Simulation summary

Q: What does ωB97M-V//ωB97X-D3(BJ) give for the gas-phase proton-transfer reaction In(CH$_3$)$_3$ + N$_2$H$_4$ → In(NH$_2$NH)(CH$_3$)$_2$ + CH$_4$ (remark: this method missed its lab check on activation energies)?
A: The enthalpy of activation at 298 K (singlet pathway, from separated reactants) is 68.7 kJ mol⁻¹.

Task: estimate the DFT (PBEsol) result for hexagonal HfPtGa (space group P$\bar{6}$2c) (r2SCAN structure).
Answer: ballistic conductance per unit area across the (0001) plane 0.327 ×10¹⁵ S/m², ballistic conductance per unit area across the (10$\bar{1}$0) plane 0.119 ×10¹⁵ S/m², ballistic conductance per unit area across the (11$\bar{2}$0) plane 0.124 ×10¹⁵ S/m² and ballistic conductance per unit area across the (10$\bar{1}$1) plane 0.231 ×10¹⁵ S/m²

Task: estimate the DFT (r2SCAN) result for a Zn atom (bonded to 4 O; 3.42 Å from the defect) at interstitial H (charge -1; as a hydroxyl; nearest metals Ga at 2.5 Å, Ga at 2.6 Å, Zn at 2.6 Å, Ga at 2.8 Å and Zn at 2.9 Å) in amorphous phase of InGaZnO$_4$ (270 K/ps quench) (remark: not checked against measurements; a learned potential made the glass; it may ionize in a larger cell; metals trap two of the electrons, and in HSE06 such forms are almost never as stable as charge +1; without the cell's charged background, about 0.2 eV higher per unit of positive charge; with the core hole its sign may differ).
Answer: initial-state ΔBE(Zn 1s) vs. the Zn mean in the defect-free film -0.25 eV and ΔE$_B$(Zn 1s, initial state) with respect to the same site in the defect-free cell -0.12 eV

Task: estimate the hybrid DFT (HSE06) result for Al on W's site in WO3 (space group P21/c) (remark: the host's gap is unsure).
Answer: (2+/3+) level relative to the valence band maximum 0.51 eV and (2+/3+) level's depth below the conduction band minimum 2.60 eV

Q: What does r2SCAN+rVV10 give for wurtzite AlN with 4.17% Er on the cation sublattice (stress-free, one quasi-random Al46Er2N48 cell, uniform polarization reversal through the layered hexagonal structure)?
A: The mean distance moved by the anions relative to the cations is 1.176 Å and the mean effective charge of an anion over its switching displacement is -2.97 e.

Task: estimate the transition-state theory on rev-vdW-DF2//r2SCAN+rVV10 result for the reaction Mo(C6H6)2 → Mo(C6H6)* + C6H6 at a full inhibitor layer of acetylacetone (enol) (bound by Hacac + OH* → C5H7O2* + H2O; 3.6 per nm²) on amorphous Al2O3 with 7.2 OH per nm² (1.11 nm² cell, gas at 10 Pa) (remark: not checked against measurements; a higher saddle may lie on the way; a structure isn't fully relaxed; from a constrained structure, not a true saddle; one patch of a glass that a learned potential made; the slab has a lower form; with estimated vibrations).
Answer: log10 of the net rate per site in s⁻¹ at 150 °C, for this reaction in the absence of competing ones -48.9, log10 of the net rate per site in s⁻¹ at 250 °C, for this reaction in the absence of competing ones -39.4 and log10 of the net rate per site in s⁻¹ at 350 °C, for this reaction in the absence of competing ones -32.9

Task: estimate the DFT (r2SCAN) result for Ti on Si's site next to interstitial C in 4H-SiC (space group P63mc) (4H polytype, charge 0, Cs symmetry).
Answer: C–C bond length at the defect 1.340 Å and total spin magnetic moment 0 μ_B

Q: What does r2SCAN+rVV10 give for the reaction C2H5S* → C2H4 + SH* at a full inhibitor layer of ethanethiol (bound by EtSH → C2H5S* + ½ H2; 6.3 per nm²) on clean (0001) surface of ruthenium (1.57 nm² cell) (remark: the saddle covers only part of the step)?
A: The Bader charge on the reacting S atom in the transition state is -0.53 e and the Bader charge on the reacting H atom in the transition state is 0.15 e.